Compound & Case & Theory & Remark & Average initial-state O 1s BE shift vs. the same atoms in the defect-free cell [eV] \\
\hline
InGaZnO₄ (amorphous, quench rate = 3 K/ps) & 11 O atoms (those within 4 Å of the defect) at an O vacancy (charge +2; the missing O was bonded to 1 In and 2 Ga; nearest metals Ga at 2.4 Å, Zn at 2.7 Å, Ga at 2.7 Å, In at 2.8 Å and Zn at 2.8 Å) & r2SCAN & not checked against measurements; a learned potential made the glass; without the cell's charged background, about 0.2 eV higher per unit of positive charge & 0.14 \\